DFT results

Formula; Space group; Case; Functional; Result
SrLa2Nb2WO12; I41/a, no. 88; -; DFT (r2SCAN); magnetization M 0.00 μB per atom
ordered Mg0.25Zn0.75Sb; P21, no. 4; temperature: 600, bands: hse06, carriers: holes, doping: 19; AMSET without the carriers' screening of phonons (r²SCAN's bands fitted to HSE06's, with spin-orbit coupling); "AMSET-predicted Seebeck coefficient α at nh = 10¹⁹ cm⁻³ and T = 600 K 299 μV K⁻¹; maximum p-type power factor at 600 K from AMSET 31.3 μW/(cm K²); maximum p-type power factor along the best axis at 600 K from AMSET 41.0 μW/(cm K²); ratio of the maximum p-type power factor along the best axis to the worst-axis power factor at the same carrier concentration (AMSET, 600 K) 1.9; dimensionless figure of merit at 600 K, optimized over hole concentration, for an assumed phonon thermal conductivity 1.01"